Computed values

With PBE, we obtain for a neutral interstitial hydrogen atom in Ta2O5 (Cmmm) (28-atom cell) a maximum host-atom displacement of 0.405 Å.
Calculations on Cr3CuN (Pm-3m) with PBEsol (remark: doubtful: the average over energy may be far from the value at the Fermi level itself, and can even change the other way) yield a N(E) within ~0.4 eV of EF of 1.187 states/eV per atom.
Calculations on a 2D sheet of BiSb3Se2Te4 (Cm) (2 layers) with r2SCAN+D3(BJ) yield an electron effective mass of 0.10 m_0.
Calculations on the (100) ordered Sc0.6In0.4N surface (C2/m) (9.2 Å film) with LDA yield an electron work function of 5.45 eV.
With PBEsol, we obtain for the (100) PtCu3 surface (P2/m) (12.6 Å film) an electron work function of 4.80 eV.
Calculations on a 2D sheet of Hf6S10TeSe with PBE yield a mean NN distance of 2.572 Å, a vertical height h between the lowest and highest atoms of 3.408 Å, a unit-cell edge length a of 7.385 Å, a lattice parameter b of 9.740 Å, an avg. distance from Se to its 3 NNs of 2.690 Å and an avg. distance from Te to its 3 NNs of 2.907 Å.
Calculations on the (111) C surface (Fd-3m) (4.1 Å film, hydrogen-capped) with r²SCAN yield an excess energy per unit surface area vs. the bulk and free H2 molecules of -0.946 J m-2.
With LDA, we obtain for CdAlGaTe4 (I-4) a compression modulus of 35 GPa.
With PBE+D3(BJ), we obtain for a sheet of Zr2Se3S (Cm) (1 layer) a CBM depth below vacuum of 5.23 eV.
With PBE0@PBE, we obtain for a 2D sheet of ordered W0.5Mo0.5S1.5Se0.5 (Cm) (2 layers) (remark: doubtful) a valence band maximum below the vacuum level of 6.19 eV.
Calculations on a sheet of InGaSSe (Cm) (2 layers) with r2SCAN+D3(BJ) yield a CBM depth below vacuum of 4.20 eV.
Calculations on ordered WSe0.5Te1.5 (Pm) with PBE+D3(BJ) yield an average layer-to-layer distance of 6.761 Å.
Calculations on the (100) surface of argutite (GeO2) (4.4 Å film) with HSE06@PBE yield a theoretical lowest direct band-gap energy E_dir of 4.563 eV. When bulk GeO2 (rutile, P42/mnm) is measured, the band gap is 4.68 eV.
Calculations on the (10-10) SmTe surface (P63/mmc) (3.8 Å film) with LDA yield an electron work function of 3.63 eV.
With r²SCAN, we obtain for the (311) CoCu2 surface (Fm-3m) (4.9 Å film) (remark: doubtful: the cells may differ in a second way, such as a distortion that only some of them made, so their differences needn't come from the stated change) an electron work function of 4.24 eV.
Calculations on the (100) ZrO2 surface (P42/nmc) (14.3 Å film) with r²SCAN (remark: doubtful: the cells may differ in a second way, such as a distortion that only some of them made, so their differences needn't come from the stated change) yield a CBM depth below vacuum of 2.02 eV. In the lab, ZrO2 (phase not stated) shows an electron affinity of 2.07 eV.
With PBE+D3, we obtain for fluorine-site oxygen in CaF2 (Fm-3m) (1 in 32) (remark: doubtful: it includes the strain energy of another functional's geometry) a substitutional energy of 4.56 eV.
With WC, we obtain for a 2D sheet of W2MoTe2S2Se2 (remark: doubtful: it includes the strain energy of another functional's geometry) a ΔE_mix vs. isostructural 2D W2MoS4Se2 and 2D W2MoTe4Se2 of 2.471 meV per atom.
With PBE, we obtain for the (111) surface of Ni (Fm-3m) (10.0 Å film) an electronic DOS g(EF) of 1.696 states/eV per atom, a near-EF spin polarization of -80.19 % and a maximum site-projected spin moment of 0.648 μ_B.
With LDA, we obtain for Y4As2S3 (P-6m2) a formation enthalpy of -1.72 eV atom⁻¹.
With PBE, we obtain for a neutral zinc self-interstitial in ordered ZnS0.5Se0.5 (P-4m2) (32-atom cell) a maximum host-atom displacement of 0.122 Å.
Calculations on the (100) RbCuTe surface (P4/nmm) (7.1 Å film) with PBEsol yield a CBM depth below vacuum of 2.15 eV.
Calculations on the (110) surface of Ni2AuSn (Fm-3m) (6.6 Å film) with PBE yield an electron work function of 4.75 eV.
With LDA, we obtain for the (001) CaMoO4 surface (I41/a) (13.8 Å film) a mean NN distance of 1.863 Å, a slab thickness d between the centres of the outermost atoms of 12.85 Å and a minimum interatomic distance of 1.741 Å.